Simulation summary

When the scandium gallium oxide ScGaO$_{3}$ (R32) (R32 site ordering, fraction of unlike pairs = 12%) is calculated with DFT-r2SCAN, the calculated E$_{gap}$ is 4.5 eV. In the lab, unstrained Si (crystalline, Fd-3m) shows a band gap of 1.1 eV. We ran HSE03 on Si-XII ((0001) biaxial strain, ε$_{∥}$ = +2%, ε$_{⊥}$ = 0) and found that its calculated E$_{gap}$ is 0.3 eV. We ran DFT (LDA) on Mg2PBr (P-6m2) (+1.5% shear strain between [1-100] and [11-20]) and found that its calculated E$_{gap}$ is 0.6 eV. Measurements on HfTiO4 (orthorhombic, Pbcn) find an optical gap of 3.42 eV (nanostructure, nanocrystalline sputtered film, allowed indirect transition, optical transmission). When HfTiO4 (P21) is calculated with DFT-PBE, the calculated E$_{gap}$ is 2.7 eV.